Computed values

r²SCAN predicts that Co4WAl5 in P4/mmm has a formation energy per atom of -0.4 eV per atom.

LAK gives GeZr3O8 in P-4m2 (remark: doubtful: it includes the strain energy of another functional's geometry) a formation energy per atom of -3.1 eV per atom.

r²SCAN gives ZrSi (zirconium monosilicide) in Cmmm a formation energy per atom of -0.6 eV per atom. Experiment gives ZrSi (phase not stated) a formation enthalpy of -155 kJ/mol, or -0.802 eV/atom (298 K).

WC predicts that AlYO2S in P4mm (remark: doubtful: it includes the strain energy of another functional's geometry) has a formation energy per atom of -2.9 eV per atom.